We ran r2SCAN+rVV10 on P63/mmc InSe(0001) on P21/m In6S7(101) and found that its work of separation is 0.213 J/m², its shortest distance across is 3.16 Å and its interface dipole is -0.379 eV.

We ran r²SCAN on the (201) surface of ErTaIr6 in P4/mmm and found that its surface energy is 2.47 J/m2.

When the cubic LiF (100)/rhombohedral Bi2Se3 (0001) heterojunction is calculated with r2SCAN+rVV10 with HSE06 band edges, the valence offset (film less substrate) is -3.43 eV and the conduction offset (film less substrate) is 8.20 eV.

When cubic Au (111) on a cubic CdSe (111)A substrate, fit 4 is calculated with r2SCAN+rVV10, the shortest distance across is 2.49 Å and the interface dipole is -0.0172 eV.

When the 2D heterostructure WSSe/MoTe2 is calculated with r2SCAN+rVV10 with HSE06 band edges, the electron barrier from the lower sheet into the upper is 0.376 eV.

When orthorhombic V3B4 (001) on a cubic MgO (100) substrate is calculated with r2SCAN+rVV10 (remark: this method failed a lab check: work of separation), the work of separation is 2.94 J/m².

We ran r2SCAN+rVV10 on P4/nmm SnO(001) on Pbam Bi2Al4O9(010) and found that its work of separation is 0.162 J/m², its shortest distance across is 3.58 Å and its interface dipole is -0.0257 eV.

When P63/mcm Y5Si3(0001) on P-3m1 La2O2S(0001) is calculated with r2SCAN+rVV10 (remark: this method failed a lab check: work of separation), the work of separation is 1.32 J/m².

When Ca2 Cd1 Mg1 O12 Ti2 Zr2 in P42 is calculated with r²SCAN, the shear modulus is 96 GPa and the Young's modulus is 246 GPa.

We ran r2SCAN+rVV10 with HSE06 band edges on the cubic RbI (100)/tetragonal Sr4As2O (001) heterojunction and found that its valence offset (film less substrate) is -2.59 eV and its conduction offset (film less substrate) is 0.265 eV.

We ran r2SCAN+rVV10 with HSE06 band edges on the tetragonal CuGaS2 (110)/cubic Si (110) heterojunction and found that its valence offset (film less substrate) is -0.696 eV and its conduction offset (film less substrate) is 0.372 eV.

When the In0.8125Al0.125Ga0.0625As–In0.25Al0.75As0.3125Sb0.6875 heterointerface on In0.875Al0.125As(001) is calculated with HSE06 + spin-orbit coupling, the electron barrier from the first layer into the second is 1.17 eV, the hole barrier from the first layer into the second is -0.288 eV, the calculated first layer's gap is 0.559 eV and the calculated second layer's gap is 1.44 eV.

When monolayer SnO on Nb2CS2 is calculated with r2SCAN+rVV10, the unrelaxed work of separation is 0.260 J/m², the spacing is 3.45 Å, the work function of the contact is 5.82 eV and the change of vacuum level on adding the sheet is -0.592 eV.

We ran r2SCAN+rVV10 with HSE06 band edges on the tetragonal HgCdTe2 (100) [zincblende (110)]/tetragonal AgInSe2 (101) heterojunction and found that its valence offset (film less substrate) is 0.459 eV and its conduction offset (film less substrate) is 0.00846 eV.

When the tetragonal CdSiAs2 (110)/tetragonal Si3Ge (210) [diamond structure (310)] heterojunction is calculated with r2SCAN+rVV10 with HSE06 band edges, the valence offset (film less substrate) is -0.555 eV and the conduction offset (film less substrate) is 0.0735 eV.

We ran r²SCAN on Cu2 Hf2 O1 Y2 in I4/mmm and found that its calculated band gap is 0.00 eV.